First-principles data

Q: What does r2SCAN meta-GGA give for a Zn atom (bonded to 3 O; to 4 O without the defect; 3.16 Å from the defect) at an O vacancy holding two H (charge 0; as two H on metals; the missing O was bonded to 1 In and 3 Zn; nearest metals Zn at 1.8 Å, In at 1.9 Å, Zn at 2.0 Å, Zn at 3.2 Å and Zn at 3.2 Å) in low-density amorphous structure of InGaZnO4 at 4.75 grams per cubic centimetre (remark: not checked against measurements; a learned potential made the glass; includes a lasting rearrangement of the glass; with the core hole its sign may differ)?
A: The ΔEB(Zn 1s, initial state) with respect to the pristine-film Zn average is 0.97 eV and the Zn 1s binding energy shift in the initial-state approximation, relative to the same atom without the defect is 0.34 eV.